We ran r2SCAN on monoclinic Y₂PdGa(001) surface [P2₁/m] (Y-terminated, with Pd beneath) and found that its tensile surface stress averaged over directions is 1.3 N/m.
We ran HSE06 on monoclinic BiCuO₂(001) surface [P2₁/m] (O-terminated, with Bi beneath, from the bulk band edges) and found that its electron affinity is 3.20 eV.
When the B_Si–B_Si complex in beta-Si₃N₄ is calculated with HSE06 (remark: the host may rearrange around B_Si–B_Si(+1); the host may rearrange around B_Si–B_Si(0)), the transition level above valence band (+1/0) is 0.52 eV and the transition level below conduction band (+1/0) is 5.25 eV.
We ran r2SCAN on calcite-type ZnCO₃ and found that its nearest neighbours (C–O) is 1.29 Å and its nearest neighbours (Zn–O) is 2.11 Å.
When Hf migration by the vacancy mechanism in In2O3 [Ia-3] (bixbyite, on In's site, paired with a vacancy of In, charge -2) is calculated with HSE06, the migration barrier (in all three dimensions) is 3.07 eV and the top of the highest hop in which the guest moves is 3.07 eV.
We ran r2SCAN with HSE06 band edges on the As_Ge defect in KTP-type KGeO(PO₄) (site 4a at 0.25 0.75 0.81) (remark: further charges may be stable) and found that its emission width at 300 K (hole capture at charge -1) is 0.80 eV.
When the V_O defect in tetragonal Ag₂CdO₄ [I4₁/a] (in equilibrium with the phases into which the crystal would decompose) is calculated with r2SCAN with HSE06 band edges, the formation energy with Fermi level in mid gap is 1.23 eV.
When monoclinic CsSi(P₂O₇)F(100) surface [P2₁] (O-terminated, with F, O and Si beneath) is calculated with r2SCAN, the surface energy is 0.58 J/m2.
When the Al_Zn defect in tetragonal Cd₃ZnTe₄ [I4̄2m] is calculated with r2SCAN+rVV10 with HSE06 band edges, the transition level above valence band (+1/0) is 1.70 eV and the transition level below conduction band (+1/0) is 0.01 eV.
When orthorhombic NaAlO₂(010) surface [Pna2₁] (O-terminated, with NaAl beneath, from the bulk band edges) is calculated with r2SCAN, the electron affinity is 1.99 eV.
When the (001) surface of SrAl2SiO3N2 [P212121] (ending in O over SrAlO) is calculated with r2SCAN, the outer atoms move out from slab middle (O) is 0.01 Å.
When the Mo_Si defect in zircon-type HfSiO₄ is calculated with DD-RSH-CAM, the transition level above valence band (-1/-4) is 7.66 eV and the transition level below conduction band (-1/-4) is 1.25 eV.
We ran r2SCAN on the O_S–Cl_S complex in tungstenite (WS₂) [P6₃/mmc] and found that its lowest energy found relative to the nearest pair (charge +1, 4.44 Å apart) is 0.14 eV and its lowest energy found relative to the nearest pair (charge +1, 4.74 Å apart) is 0.06 eV.
When Mg on Y's site in Y3O4Br [Cmcm] (site 4c at 0 0.38 0.25) is calculated with r2SCAN with HSE06 band edges, the unpaired electrons (charge 0) is 1 and the unpaired electrons (charge -1) is 0.00.
We ran r2SCAN on tetragonal Y₃ScAl₄(001) surface [P4/mmm] (Al-terminated, with Y, Al, Y, Al and Sc beneath) and found that its work function is 3.88 eV.
When the Mg_Sn defect in monoclinic Mg₄SnSe₆ [Cc] is calculated with r2SCAN+rVV10 with HSE06 band edges (remark: further charges may be stable), the zero phonon line (electron capture at charge -1) is 1.11 eV, the relaxation energy (electron capture at charge -1) is 0.76 eV, the mean phonon energy (electron capture at charge -1) is 22 meV, the lower bound on the Huang Rhys factor (electron capture at charge -1) is 35.3 and the classical barrier to nonradiative capture (electron capture at charge -1) is 0.04 eV.
We ran r2SCAN on tetragonal LiGe(101) surface [I4₁/a] (Ge-terminated, with 2 Li beneath) and found that its work function is 4.10 eV.
We ran r2SCAN with HSE06 band edges on the V_Sc defect in monoclinic YScO₂Se [P2₁/m] and found that its unpaired electrons (charge -2) is 1 and its unpaired electrons (charge -3) is 0.00.
When orthorhombic Sr₃Al₂Sn₂(011) surface [Immm] (Sr-terminated, with Sr and Sn beneath) is calculated with r2SCAN, the work function is 2.88 eV.
When Ca on Y's site next to a vacancy of Y in cubic Y2O3 [Ia-3] is calculated with HSE06 (remark: the host may rearrange around Ca_Y–v_Y(+1); the host may rearrange around v_Y(+2); a lower state of v_Y(+2) may be missing), the binding energy (positive if they attract) (Ca_Y(-1) + v_Y(+2) → Ca_Y–v_Y(+1)) is 0.73 eV.
We ran r2SCAN on tetragonal LaIr₂GaSi(112) surface [P4/nmm] (Si-terminated, with Ir beneath) and found that its outer atoms move out from slab middle (Si) is -0.11 Å.
We ran r2SCAN on the (100) surface of Ti2MoC3 [Pnma] (ending in MoC (out of Ti2MoC3) over Ti2C2 (out of Ti2MoC3), Ti2MoC3 and Ti2MoC3) and found that its outer atoms move out from slab middle (Mo) is -0.28 Å and its outer atoms move out from slab middle (C) is -0.06 Å.
When the Cd_Ga–C_N complex in GaN is calculated with HSE06, the metastable transition level above valence band (0/-1) is 0.73 eV and the metastable transition level below conduction band (0/-1) is 2.47 eV.
When tetragonal MgGa₂SiN₄(110) surface [I4̄2m] (N-terminated, with 2 Ga beneath, from the bulk band edges) is calculated with HSE06, the electron affinity is 2.83 eV.